DFT results

Formula & System & Functional & Remark & Result \\
\hline
the reaction Ti(CH3CH(CH3)O)4* → Ti(CH3CH(CH3)O)3(CH3C(CH3)O)* + H* on Si-terminated C54-TiSi2(111) precovered with 3.3 N(CH3)2 per nm² & 1.82 nm² cell & r²SCAN+rVV10//rev-vdW-DF2 & the same calculation in rev-vdW-DF2 missed its lab check on clean surfaces' barriers & activation barrier from the adsorbed reactant 1.80 eV; energy of the transition state relative to the gas-phase reactant 0.91 eV \\
dissociation of adsorbed Al(iPr-amd)(CH$_{3}$)$_{2}$ into adsorbed Al(CH$_{3}$)$_{2}$ and adsorbed iPr-amd on Al-terminated Ni$_{2}$Al$_{3}$(10$\bar{1}$1) & iPr-amd: N,N'-diisopropylacetamidinate & RPBE//rev-vdW-DF2 & the saddle has no imaginary mode on a rigid slab; the barrier may be far too high, as the path may not begin at the reactant's lowest pose; the saddle is mainly another motion than the bond's breaking; the reactant is unbound in this method, so this means little & activation barrier from the adsorbed reactant 0.23 eV \\
HI* → H* + I* on PF$_{3}$-precovered Rh(111) (3.0 PF$_{3}$/nm²) & supercell area of 1.01 nm² & r²SCAN+rVV10//rev-vdW-DF2 & the same calculation in rev-vdW-DF2 missed its lab check on clean surfaces' barriers; the saddle is mainly another motion than the bond's breaking; the slab's lower magnetic state isn't used & activation barrier from the adsorbed reactant 0.09 eV; reverse activation barrier from the separately adsorbed products 2.17 eV \\
SiBr$_{2}$Cl* → SiBr$_{2}$* + Cl* on the Sc/Si-terminated ScSi(010) surface (lattice constants c < a < b) & - & RPBE//rev-vdW-DF2 & the barrier may be too low, as DFT didn't follow the whole path & activation barrier from the adsorbed reactant 0.10 eV \\
reaction CN* → C* + N* on Al/Co-terminated CoAl(110) precovered with 4.4 N per nm² & supercell area of 0.91 nm² & optB88-vdW//rev-vdW-DF2 & the same calculation in rev-vdW-DF2 missed its lab check on clean surfaces' barriers; the surface itself rearranges & activation barrier from the adsorbed reactant 1.98 eV; energy of the transition state less that on the clean surface, both relative to the gas 0.27 eV \\
the reaction Ru(cyclo[CH2CHCHCHCHCH])(PhEt)* → Ru(PhEt)* + cyclo[CH2CHCHCHCHCH]* on Ru(10-15) & PhEt: ethylbenzene & rev-vdW-DF2 & this method missed its lab check; an adsorbate's ring lies on the surface, and has nearly left its metal & activation barrier from the adsorbed reactant 0.26 eV \\
the reaction cyclo[CH2CH2CH2CHCH]* → cyclo[CH2CH2CHCHCH]* + H* on Al-terminated D023-ZrAl3(110) & - & RPBE//rev-vdW-DF2 & - & activation barrier from the adsorbed reactant 1.24 eV; energy of the transition state relative to the gas-phase reactant 1.05 eV \\
the reaction Mo(CH2CHCH2)Cp(CO)2* → MoCp(CO)2* + CH2CHCH2* on Mo(111) & - & rev-vdW-DF2 & this method missed its lab check; the barrier may be far too high, as the path may not begin at the reactant's lowest pose & activation barrier from the adsorbed reactant 1.31 eV \\
reaction Ir(MeCp)(cod)* → Ir(cyclo[C(CH2)CHCHCHCH])(cod)* + H* on Ir(211) precovered with 1.1 (MeCp) per nm² & 1.82 nm² cell, cod: 1,5-cyclooctadiene & rev-vdW-DF2 & this method missed its lab check on clean surfaces' barriers; an adsorbate's ring lies on the surface, and has nearly left its metal & activation barrier from the adsorbed reactant 0.29 eV \\
reaction Co(tmeda)(C2H5)Cl* → Co(tmeda)Cl* + C2H5* on Co(0001) & tmeda: tetramethylethylenediamine & rev-vdW-DF2 & this method missed its lab check; the path may rise further; the barrier may be far too high, as the path may not begin at the reactant's lowest pose; only an estimate, as no saddle converged & activation barrier from the adsorbed reactant 0.93 eV \\
reaction CoCp(CO)2* → Co(cyclo[CCHCHCHCH])(CO)2* + H* on Co/Si-terminated CoSi2(110) & - & RPBE//rev-vdW-DF2 & it probably has a faster way to split & activation barrier from the adsorbed reactant 1.02 eV; energy of the transition state relative to the gas-phase reactant 0.74 eV \\
cyclo[CH(SiH)CHCHCHCH]_ads → cyclo[CH(Si)CHCHCHCH]_ads + H_ads at the Si/Ti-terminated Ti$_{5}$Si$_{3}$(0001) surface & - & rev-vdW-DF2 & this method missed its lab check; the program warned about an electronic state; the barrier may be too low, as DFT didn't follow the whole path; the barrier may be far too high, as the path may not begin at the reactant's lowest pose & activation barrier from the adsorbed reactant 0.57 eV \\